Computed values

| Crystal | System | Theory | Remark | Result |
|---|---|---|---|---|
| three-Al-backed N dangling-bond trap near the Al2O3-on-Al0.25Ga0.75N(0001) interface | 1.1 Å into the Al0.25Ga0.75N from interface 2, the N face, (000-1), of Al0.25Ga0.75N against Al2O3, total charge 0, reaction: N• + H2 → N-H + H | RPBE | one path at one site in one model; the H2 is bound to the site; the released atom ends up bonded, not free; not checked against measurements | FS energy referenced to the separated reactants, neutral dangling bond and gas-phase H2 0.26 eV; ΔE of reaction, isolated reactants to isolated products 0.01 eV |
| bare tungsten(110) | reaction Mo(cht)(CO)3 → C10H7MoO3* + H* (by C-H scission; Mo(cht)(CO)3 = tricarbonyl(cycloheptatriene)molybdenum) at a full inhibitor layer of trimethoxy(propyl)silane (bound by Si(nPr)(OMe)3 → SiC5H13O2* + CH2O* + ½ H2; 2.0 per nm²), surface cell area 1.48 nm², p = 10 Pa | transition-state theory on optB88-vdW//r2SCAN+rVV10 | not checked against measurements; an unconfirmed saddle; the inhibitors move aside, over an unknown barrier; with estimated vibrations | log k (base 10, k in s⁻¹) for the surface reaction from the adsorbed state at 250 °C -9.6 |
| gas-phase dissociative electron attachment e⁻ + MoO2Cl2(SMe2) → MoOCl2(SMe2) + O⁻ | - | ωB97M-V//ωB97X-D3(BJ) | not checked against measurements; a ground state's spin is unsure | minimum energy thermochemically required for the reaction at 0 K 3.71 eV |
| interstitial Al in amorphous TeO2 | cell average, taking the minimum-energy configuration from each cell | r2SCAN+rVV10 on r2SCAN geometries | not checked against measurements; a learned potential made the glass; a charge between them is left out, as it didn't stay on the guest | (+1/+3) level relative to the valence band maximum 1.74 eV |
| amorphous InGaZnO4 quenched at 3 K/ps | Zn atom (bonded to 5 O; 2.39 Å from the defect) at interstitial H (charge +1; as a hydroxyl; nearest metals Zn at 2.4 Å, Zn at 2.5 Å, In at 2.7 Å, Ga at 2.7 Å and Zn at 2.8 Å) | r²SCAN | not checked against measurements; a learned potential made the glass; includes a lasting rearrangement of the glass; without the cell's charged background, about 0.2 eV higher per unit of positive charge; with the core hole its sign may differ | initial-state ΔBE(Zn 1s) vs. the Zn mean in the defect-free film 0.08 eV; defect-induced initial-state shift in the Zn 1s binding energy of the same atom 0.10 eV |
| amorphous phase of In-Ga-Zn-O with 1:1:2 cation stoichiometry | O atom (bonded to 1 In and 2 Ga; 3.11 Å from the defect) at an O vacancy holding two H (charge 0; as two H on metals; the missing O was bonded to 1 In and 3 Zn; nearest metals Zn at 1.8 Å, In at 2.1 Å, Zn at 2.1 Å, Zn at 2.6 Å and Zn at 3.5 Å) | r²SCAN | such values missed their lab check; a learned potential made the glass | electric quadrupole coupling constant C_Q of the O-17 nucleus -4.17 MHz; asymmetry parameter of the nuclear quadrupole interaction 0.55 |
| ZrO2 in the tetragonal P42/nmc phase | coherent with the (101) plane of the polar phase at -1% biaxial strain, in its own most stable orientation | r2SCAN+rVV10 | - | cell volume per cation 33.25 Å³; σ_in-plane, mean (+ tensile, − compressive) -3.7 GPa |
| dissociation of adsorbed SiHI3 into SiI3* and H* on Si-terminated t-MoSi2(112) (tetragonal) | - | harmonic transition-state theory on optB88-vdW//rev-vdW-DF2 | the same calculation in rev-vdW-DF2 missed its lab check on barriers; a pose with a barely broken bond is lower; further bonds break past the saddle | log10 k_f(200 °C) in s⁻¹ 11.1; log10 k_f(300 °C) in s⁻¹ 11.4; log10 k_f(400 °C) in s⁻¹ 11.7 |